Simulation summary

With isotropic Eliashberg theory in PBEsol, we obtain for TiNb2S6 (P-3m1) an isotropic Eliashberg Tc of 13.7 K.
Calculations on PbSnGeTe₃ (#8) (temperature: 600, bands: hse06, carriers: holes, doping: 19) with r²SCAN's bands fitted to HSE06's (with spin-orbit coupling) yield a band-gap energy of the bands employed, from HSE06 with spin-orbit coupling (SOC) of 0.52 eV.
Calculations on CsFe₂As₂ (#139) (double counting: fixed, bands: r2scan, kelvin: 600) with r²SCAN+DMFT at 600 K with a fixed double counting yield a resistivity change with the assumed scattering rate scaled by 0.1 of 18 % and a paramagnetic DMFT electronic thermal conductivity at 600 K of 4.3 W/(m·K).
Calculations on B2CN2 (Pmn21) with HSE06 yield a formation energy of -0.94 eV/atom.
With r2SCAN, we obtain for the (301) surface of CdSe (P42/mnm) a γ_surf of 0.30 J m⁻².
With SCAN, we obtain for Ba₃GaTe₄I (#140) a ρ of 5.51 g cm⁻³.
Calculations on SnSiSe4 (I-4) with r2SCAN yield a K0 of 18 GPa.
With r²SCAN+rVV10, we obtain for Ge5As4P25 (P-1) a net magnetization of 0.00 Bohr magnetons per atom.
Calculations on Mn₂Ti₃GeO₁₂ (#65) with r²SCAN+U yield a volume per atom of 9.9 Å³ per atom.
With r2SCAN, we obtain for Be₅PtTe₆ (#115) a net magnetization of 0.00 Bohr magnetons per atom.
With r²SCAN0, we obtain for Rb₃Ba₂W₂O₈(AsO₄) (#11) a volume per atom of 20.5 Å³ per atom.
With Boltzmann equation in PBEsol, we obtain for MgAl₂O₄ spinel (#227) (temperature: 300) a mean κL at room temperature (BTE, PBEsol) of 33.25 W/(m·K), a lattice thermal conductivity along the least conductive direction at room temperature (BTE, PBEsol) of 33.25 W/(m·K), a PBEsol-BTE phonon thermal conductivity anisotropy factor (maximum/minimum) at room temperature of 1.00, a mean relative phonon linewidth at room temperature (BTE, PBEsol) of 0.80 % and a fraction of lattice thermal conductivity due to wave-like tunneling at room temperature from the Boltzmann transport equation with PBEsol of 3.52 %. Experiment gives MgAl2O4 (Fd-3m) a thermal conductivity of 15 W/(m K) (ceramic).
With r²SCAN+rVV10, we obtain for Sn₃W₄S₁₁ (#147) a ρ of 6.04 g cm⁻³, an energy above the lowest-energy combination of other phases of 57 meV atom⁻¹ and a cohesion energy of 5.05 eV/atom.
Calculations on In₂Te₃S₂ (#12) (temperature: 300, bands: hse06, carriers: electrons, doping: 19) with perturbation theory (r²SCAN) yield an ε_inf specified in the AMSET settings of 10.3.
Calculations on Sc₂B₂N (#166) with phonons alone in r²SCAN, at 300 K yield a r2SCAN electron mean free path at room temperature of 11.2 nm.
Calculations on ordered Mg₀.₆₂₅Zn₀.₃₇₅Se₂ (#148) with HSE06 yield a calculated minimum direct band gap of 2.48 eV.
Calculations on CsGe₈H (#11) with r2SCAN yield a formation energy of -0.04 eV/atom.
Calculations on Hg₃O (#152) with HSE06 yield a calculated minimum direct band gap of 1.36 eV.
Calculations on Ca₂AlTaN₄ (#82) with HSE06 yield a calculated minimum direct band gap of 4.44 eV, a bandgap calculated with spin–orbit coupling (SOC) of 4.27 eV, a ρ of 4.96 g cm⁻³ and an energy above the lowest-energy combination of other phases of 108 meV atom⁻¹.
With r²SCAN+U, we obtain for TbFeO3 (R3c) (remark: 4f moments left out) a net magnetization of 0.00 Bohr magnetons per atom.
With r²SCAN, with independent particles, we obtain for RuBe₃ (#139) (gap: HSE06, wavelength: 193, period: 100, width: 30, height: 150) a real part of the film's complex refractive index at 193 nm of 2.13 and an imaginary part of the film's refractive index at 193 nm of 2.25.
Calculations on HgZnSn₂P₄ (#82) with r2SCAN yield a modulus of rigidity (G) of 38 GPa and an elastic modulus (E) of 96 GPa.
Calculations on HfIr₃H (#221) with SCAN yield a ρ of 20.28 g cm⁻³ and a density of states at the Fermi energy of 0.21 per eV per atom.
With r²SCAN+U, we obtain for Cu₃Co₂ScO₆ (#193) a net magnetization of 0.00 Bohr magnetons per atom.